DFT results

At the scalar-relativistic MP2 level, the isolated neutral F–S diatomic system (head-on approach along the lowest potential curve found, at the stated c.m. energy) (remark: not checked against measurements) shows a r_min(E = 1 eV) of 1.225 Å, a r_min(E = 3 eV) of 1.178 Å, a r_min(E = 10 eV) of 1.075 Å, a r_min(E = 30 eV) of 0.933 Å, a r_min(E = 100 eV) of 0.746 Å and a r_min(E = 300 eV) of 0.554 Å. According to r2SCAN+rVV10, anatase-phase TiO2 with 1 Ti replaced by Nd and 1 O replaced by F in a cell of 8 formula units (lowest-energy configuration found, zero stress) (remark: this method missed its lab check; the rutile cell is partly reconstructed; these methods wrongly put other TiO2 phases below rutile) has an energy difference ΔE relative to the rutile structure of -49.7 meV per formula unit. At the r2SCAN + T-matrix and Boltzmann transport level, Hf_Si in 4H-SiC (polytype 4H, quasicubic silicon lattice site, 1×10^20 charge-neutral defects per cm³) (remark: this method missed its lab check) shows an average phonon-defect relaxation rate 1/τ at 2 THz, force-constant change only of 0.26 ns⁻¹, an average phonon-defect relaxation rate 1/τ at 3 THz, force-constant change only of 1.5 ns⁻¹, an average phonon-defect relaxation rate 1/τ at 4 THz, force-constant change only of 5.8 ns⁻¹, an average phonon-defect relaxation rate 1/τ at 6 THz, force-constant change only of 76 ns⁻¹, an average phonon-defect relaxation rate 1/τ at 8 THz, force-constant change only of 130 ns⁻¹ and an average phonon-defect relaxation rate 1/τ at 12 THz, force-constant change only of 35 ns⁻¹. According to RPBE//rev-vdW-DF2, the dissociation of adsorbed SiF2N(CH3)2 into adsorbed N(CH3)2 and SiF2 on the Si-terminated CoSi2(111) surface has an Ea from the adsorbed reactant of 0.92 eV. At the r2SCAN+rVV10 level, the band of the symmetric C-H stretch of CH3 bonded to N (2 modes per cell) at the reacting site after the step O-H* + SiMe3(NMe2) → O-SiMe2(NMe2)* + CH4 on amorphous SiO2 with 4.1 OH per nm² (1.5 nm² cell) (remark: such values missed their lab check in r2SCAN+rVV10; one small patch, and a learned potential made the glass; noisy force constants; the product may have lower forms) shows an intensity-weighted harmonic frequency ΣI_iω_i/ΣI_i of 2978 cm⁻¹, a Morse estimate of the anharmonic vibrational wave number of 2848 cm⁻¹ and a harmonic wavenumber ν̃ of the deuterated analogue (D instead of H) of 2142 cm⁻¹. According to r²SCAN, a Ga atom (neighbours O at 1.84, 1.86, 1.86 and 1.87 Å; nearest metal Zn at 3.00 Å; 4.69 Å from the defect) at an O vacancy (charge +1; the missing O was bonded to 1 Ga and 2 Zn; nearest metals Zn at 1.5 Å, Zn at 1.8 Å, Ga at 2.9 Å, Zn at 3.0 Å and Zn at 3.5 Å) in amorphous GaZnO_x (Ga/Zn = 1/5) (remark: a learned potential made the glass; it may ionize in a larger cell; this form is never the stable one in HSE06) has a s contribution to the local spin moment in the PAW sphere of 0.009 electrons, an atomic p spin population (PAW sphere) of 0.009 electrons and a d-orbital spin population in the atom's PAW sphere of 0.001 electrons. At the r2SCAN-D4//ωB97X-D3(BJ) level, gaseous WOCl4(PMe3) (name: tetrachlorooxo(trimethylphosphine)tungsten) (remark: not checked against measurements) shows an ionisation energy (vertical) of 9.22 eV, an adiabatic ionization potential (cation consists of loosely bound fragments) of 8.12 eV, a vertical electron affinity (VEA) of 2.59 eV, an adiabatic electron affinity Eea of 3.03 eV and an anion VDE of 3.25 eV. According to r²SCAN, a Zn atom (neighbours O at 1.87, 1.93 and 2.12 Å; nearest metal In at 2.90 Å; 2.32 Å from the defect) at an O vacancy holding one H (charge 0; as H on metal; the missing O was bonded to 2 In and 2 Zn; nearest metals In at 2.0 Å, Zn at 2.1 Å, In at 2.2 Å, Zn at 2.3 Å and Zn at 3.0 Å) in amorphous InZnO_x (In/Zn = 1/1) (remark: a learned potential made the glass; it may ionize in a larger cell; this form is never the stable one in HSE06) has a s contribution to the local spin moment in the PAW sphere of 0.025 electrons, an atomic p spin population (PAW sphere) of 0.038 electrons and a d-orbital spin population in the atom's PAW sphere of 0.017 electrons.